Simulation summary

DFT (PBEsol) run on PtSrO3 (Imma) (remark: doubtful: the gap is so narrow that the bands may be inverted) finished: electron effective mass = 2.13 m_0
TPSS run on BiScBa2O6 (R-3) (remark: doubtful) finished: electron effective mass = 0.55 m_0
vdW-DF2 run on C2H4N2S2 (P2_1/c), pressure: 1 GPa finished: electron effective mass = 1.64 m_0
HISS run on cubic perovskite ZrBaO3, -3% biaxial strain in (110), no Poisson relaxation finished: electron effective mass = 0.46 m_0
TASK run on GaBN2 (P-4m2) finished: electron effective mass = 0.44 m_0
DFT (PBEsol) run on Rh2MnS4 (Fd-3m) finished: electron effective mass = 0.47 m_0
DFT (PBEsol) run on SnKAs (P6_3mc) finished: electron effective mass = 0.11 m_0
DFT (PBEsol) run on Al6PAs2Sb3 (P1), in the unit cell of Ga6PAs2Sb3 (remark: doubtful: it relaxed to a cell whose proportions differ from the given one's by over 8%) finished: electron effective mass = 0.34 m_0
GLLB-SC run on ordered Zn2.5Cd0.5BPO7 (P1) finished: electron effective mass = 0.48 m_0
r2SCAN meta-GGA run on HgMg4S5 (I-4), +3% uniaxial strain along [110] finished: electron effective mass = 0.31 m_0
HSE06+D3 run on SeBr3 (Cm) (remark: doubtful) finished: electron effective mass = 1.72 m_0
HSE06 hybrid DFT run on PbGe2Cl6 (C2/m), -3% uniaxial deformation along [100], cell otherwise fixed finished: electron effective mass = 0.51 m_0
rVV10 run on Kr (Fm-3m), pressure: 8 GPa finished: electron effective mass = 0.33 m_0; vs experimental value: Kr (solid, Fm-3m) at ambient pressure: electron mass = 0.5 m_e (from Wannier series of methyl iodide impurity, impurity absorption spectra)
HSE12s+SOC run on CuAgSbO3 (Pc) finished: electron effective mass = 1.64 m_0
r2SCAN meta-GGA run on TiCdP2O8 (C2/m) (remark: doubtful) finished: electron effective mass = 2.50 m_0
TM run on HfPtSnS6 (Cm) finished: electron effective mass = 1.13 m_0